First-principles data

crystal & space group & system & functional & remark & computed E$_{g}$ [eV] \\
\hline
Cu2 In1 & I4/mmm, tetragonal & - & HSE06 hybrid DFT & - & 0.00 \\
In4AlGaP4Sb2 & P1 & - & optB88-vdW & doubtful: the gap is so narrow that the bands may be crossed or inverted & 0.05 \\
NaH$_{3}$N$_{3}$C$_{3}$O$_{3}$Cl & R3m, rhombohedral & under biaxial strain of -0.75% in the (0001) plane & HISS & - & 7.21 \\
Ge3 O8 Ti1 & C222, orthorhombic & - & r2SCAN meta-GGA & - & 3.42 \\
Al2 Lu1 O6 Sc1 & R3, rhombohedral & - & r2SCAN meta-GGA & - & 5.36 \\
Ir1 Nb6 Ni1 & Pm-3, cubic & - & DFT (PBEsol) & - & 0.00 \\
ordered Ca$_{0.2}$Sr$_{0.8}$ & R-3m, rhombohedral & - & HSE06 hybrid DFT & - & 0.00 \\
ordered Mg$_{0.5}$Cd$_{0.5}$S$_{0.75}$Se$_{0.25}$ & Cm, monoclinic & - & r2SCAN meta-GGA & - & 2.47 \\